Crystal & Space group & System & Functional & Remark & Result \\
\hline
Zr$_{3}$CN & R3m, rhombohedral & Mo substitutional on Zr (Mo$_{\mathrm{Zr}}$) (next to 3 N), 1 in 21 & r2SCAN meta-GGA & - & substitution energy E$_{sub}$ 1.85 eV \\
Zr5NbC5 & C2/m & (100) surface, 4.9 Å film & r2SCAN meta-GGA & - & average nearest-neighbor distance 2.222 Å; geometric slab thickness excluding atomic radii 3.459 Å; shortest interatomic distance d$_{min}$ 2.202 Å \\
Hf2Co2Au & P4/mbm & (100) surface, 3.5 Å film & HLE17 & - & work function 4.34 eV \\
ZrOTe & P4/nmm, tetragonal & Sb substitutional on Te (Sb$_{\mathrm{Te}}$), 1 in 8 & DFT-LDA & doubtful: it includes the strain energy of another functional's geometry & substitution energy E$_{sub}$ 1.27 eV \\
Ag2VAsO6 & P-1 & - & DFT (PBEsol) & - & lattice constant a 6.323 Å; b 6.405 Å; c-axis lattice parameter 7.191 Å \\
SiBiTe$_{3}$ & P-31m, trigonal & free-standing 2D crystal, 2 layers & SevenNet-0+D3(BJ) (machine-learned potential) & - & cleavage energy E$_{cl}$ 0.32 J m⁻² \\
AlFeCr$_{2}$(1 1 0) & F-43m, cubic & 4.0 Å film & r2SCAN meta-GGA & doubtful & surface formation energy 1.78 J m⁻² \\
Be2Zn3SSe4 & Cm & (010) surface, 7.6 Å film & DFT (PBEsol) & - & surface formation energy 0.43 J m⁻² \\